Calculated properties

Within DFT-HSE06, glauberite Na2Ca(SO4)2 is found to have an electronic permittivity of 2.32, a refractive index of 1.52, a birefringence of 0.025, a reflectance below the gap of 0.043 and an electronic polarisability of 12.0 Å³ per formula unit. In experiments on it, the refractive index is 1.535 (glauberite, single crystal, at 589 nm, optically anisotropic) and the size of the birefringence is 0.021 (glauberite, single crystal, at 589 nm).
Within DFT-HSE06, Cs2SnAs2 [Ibam] is found to have an electronic permittivity of 5.69, a refractive index of 2.38, a birefringence of 0.536, a reflectance below the gap of 0.167 and an electronic polarisability of 28.6 Å³ per formula unit.
orthorhombic Sn(AsO4)F [Pnma, #62] was studied in DFT-HSE06, where its electronic permittivity equals 2.85, its refractive index equals 1.69, its birefringence equals 0.093, its reflectance below the gap equals 0.065 and its electronic polarisability equals 8.86 Å³ per formula unit.
triclinic SrMo2(PO4)3 [P-1, #2] was studied in DFT-HSE06, where its electronic permittivity equals 3.15, its refractive index equals 1.77, its birefringence equals 0.080, its reflectance below the gap equals 0.078 and its electronic polarisability equals 24.6 Å³ per formula unit.
Within r²SCAN+U and HSE06, Ba2BiFeO6 [Fm-3m] is found to have an electronic permittivity of 5.70, an ionic permittivity of 21.6, a refractive index of 2.39, a birefringence of 0.000, a reflectance below the gap of 0.168 and an electronic polarisability of 20.6 Å³ per formula unit.
Within DFT-HSE06, NdNbO4 [C2/c] is found to have an electronic permittivity of 4.18, a refractive index of 2.04, a birefringence of 0.091, a reflectance below the gap of 0.118 and an electronic polarisability of 9.88 Å³ per formula unit.
Within DFT-HSE06, orthorhombic Mg2AsN3 [Cmc2_1, #36] is found to have an electronic permittivity of 4.25, a refractive index of 2.06, a birefringence of 0.062, a reflectance below the gap of 0.120 and an electronic polarisability of 8.92 Å³ per formula unit.
Within DFT-HSE06, BaTi2O5 [C2] is found to have an electronic permittivity of 4.52, a refractive index of 2.13, a birefringence of 0.046, a reflectance below the gap of 0.130 and an electronic polarisability of 13.2 Å³ per formula unit.
monoclinic Zr2Se3S3 [Pm, #6] was studied in DFT-HSE06, where its electronic permittivity equals 7.39, its refractive index equals 2.72, its birefringence equals 0.652, its reflectance below the gap equals 0.213 and its electronic polarisability equals 29.8 Å³ per formula unit.
Within DFT-HSE06, tetragonal Ho2Be2SiO7 [P-42_1m, #113] is found to have an electronic permittivity of 3.29, a refractive index of 1.81, a birefringence of 0.035, a reflectance below the gap of 0.083 and an electronic polarisability of 12.8 Å³ per formula unit.
tetragonal MgCdZn2Se4 [I-42m, #121] was studied in DFT-HSE06, where its electronic permittivity equals 5.53, its refractive index equals 2.35, its birefringence equals 0.002, its reflectance below the gap equals 0.163 and its electronic polarisability equals 28.4 Å³ per formula unit.
trigonal HgO [P3_221, #154] was studied in DFT-HSE06, where its electronic permittivity equals 5.13, its refractive index equals 2.27, its birefringence equals 0.234, its reflectance below the gap equals 0.150 and its electronic polarisability equals 4.44 Å³ per formula unit. Measurements on HgO (Pnma) find a refractive index of 2.6 (at 589 nm, higher of two listed values). Measurements on HgO (montroydite, Pnma) find a size of the birefringence of 0.28 (at 671 nm, greatest minus least index, Li light).